formula & symmetry & functional & product of resistivity and electron mean free path along the least favourable axis [×10⁻¹⁶ Ω m²] \\
\hline
BaRuZn3 & Imma & r2SCAN & 36.2 \\
Nb4GaC2Sb & P-6m2 & r2SCAN & 34.4 \\
Bi4Ag2Sr3 & C2/m & r2SCAN+rVV10 & 727 \\
Hf2AsTe2 & R-3m & r2SCAN+rVV10 & 127 \\